First-principles data

## amorphous phase of In-Ga-Zn-O with 2:1:3 cation stoichiometry, Zn atom (bonded to 4 O at 1.95 to 2.21 Å), defect-free, melt-quenched sample 6
r²SCAN with semicore states results
remark: such values missed their lab check; a learned potential made the glass
quadrupole coupling C_Q of ⁶⁷Zn: 30.9 MHz

## amorphous GaZnO_x (Ga/Zn = 1/5), Zn atom (bonded to 4 O; 3.09 Å from the defect) at interstitial H (charge -1; as H on metal; nearest metals Zn at 1.6 Å, Zn at 1.7 Å, Zn at 3.1 Å, Zn at 3.5 Å and Ga at 3.5 Å)
HSE06 on r²SCAN geometries results
remark: such values missed their lab check; a learned potential made the glass; usually not the lowest form at this charge; includes a lasting rearrangement of the glass
quadrupole coupling C_Q of ⁶⁷Zn: -17.6 MHz

## amorphous InZnO_x (In/Zn = 1/5), Zn atom (bonded to 4 O; 3.32 Å from the defect) at an O vacancy (charge +2; the missing O was bonded to 4 Zn; nearest metals Zn at 2.2 Å, Zn at 2.2 Å, Zn at 2.3 Å, Zn at 2.6 Å and In at 2.9 Å)
LAK on r²SCAN geometries results
remark: such values missed their lab check; a learned potential made the glass
quadrupole coupling C_Q of ⁶⁷Zn: 28.5 MHz

## amorphous GaZnO_x (Ga/Zn = 1/2), Zn atom (bonded to 4 O at 1.93 to 2.04 Å) (the higher in coupling of 2 such), defect-free, melt-quenched sample 4
LAK on r²SCAN geometries results
remark: such values missed their lab check; a learned potential made the glass
quadrupole coupling C_Q of ⁶⁷Zn: 16.6 MHz

## amorphous InZnO_x (In/Zn = 1/3), Zn atom (bonded to 4 O; 3.32 Å from the defect) at interstitial H (charge +1; as a hydroxyl; nearest metals Zn at 2.4 Å, Zn at 2.5 Å, Zn at 2.7 Å, In at 2.8 Å and Zn at 3.0 Å)
HSE06 on r²SCAN geometries results
remark: such values missed their lab check; a learned potential made the glass
quadrupole coupling C_Q of ⁶⁷Zn: -12.2 MHz

## amorphous GaZnO_x (Ga/Zn = 2/1), Zn atom (bonded to 4 O at 1.98 to 2.02 Å), defect-free, melt-quenched sample 7
LAK on r²SCAN geometries results
remark: such values missed their lab check; a learned potential made the glass
quadrupole coupling C_Q of ⁶⁷Zn: 11.6 MHz

## amorphous InZnO_x (In/Zn = 1/2), Zn atom (bonded to 3 O; to 4 O without the defect; 3.38 Å from the defect) at an O vacancy holding one H (charge -1; as H on metal; the missing O was bonded to 4 Zn; nearest metals Zn at 1.7 Å, Zn at 1.8 Å, Zn at 2.3 Å, Zn at 3.2 Å and Zn at 3.4 Å)
r²SCAN results
remark: such values missed their lab check; a learned potential made the glass; it may ionize in a larger cell; metals trap two of the electrons, and in HSE06 such forms are almost never as stable as charge +1; includes a lasting rearrangement of the glass
quadrupole coupling C_Q of ⁶⁷Zn: 45.1 MHz
field-gradient asymmetry η: 0.52